optB86b-vdW gives Ga2SbS4 [I4/m, no. 87] (+2.4% biaxial strain in the (001) plane) (remark: doubtful: a missing or small moment may come from starting with too little spin, or none) a calculated band gap of 0.0 eV.
HSE06 hybrid DFT predicts that CaLuNO [Pmma, no. 51] has a calculated band gap of 2.5 eV.
HISS predicts that HfZr2S2Se4 [P3m1, no. 156] (at 6 GPa) has a calculated band gap of 0.8 eV.
DD-RSH-CAM gives InAlS2 [C2/c, no. 15] a calculated band gap of 1.2 eV.
TASK predicts that orthorhombic SiS2 [Ibam] (+3% uniaxial strain along [100]) has a calculated band gap of 4.3 eV.
HSE06 hybrid DFT predicts that LaPt3Cu2 [P6/mmm, no. 191] has a calculated band gap of 0.0 eV.
HSE06 hybrid DFT predicts that Cd6Zn2SSe7 [P3m1, no. 156] (+4.5% biaxial strain in the (0001) plane, other dimensions held) has a calculated band gap of 1.5 eV.
DFT (PBEsol) gives LaAuSe2 [Pnnm, no. 58] a calculated band gap of 1.3 eV.
WC predicts that ScZn2Sb [I4/mmm, no. 139] has a calculated band gap of 0.0 eV.
HSE06 hybrid DFT predicts that hexagonal ZnS has a calculated band gap of 3.3 eV. Measurements on ZnS (P63mc) find a band gap of 3.91 eV (2H, 2 K, gap at Gamma).
DD-RSH-CAM predicts that HfO2 [Pbcn] has a calculated band gap of 7.6 eV. As measured, HfO2 (phase not stated) has a band gap of 5.8 eV.
HSE06+D3(BJ) gives 2H-SnS2 [P-3m1] a calculated band gap of 2.2 eV. Experiment gives it a band gap of 2.1 eV (n-type).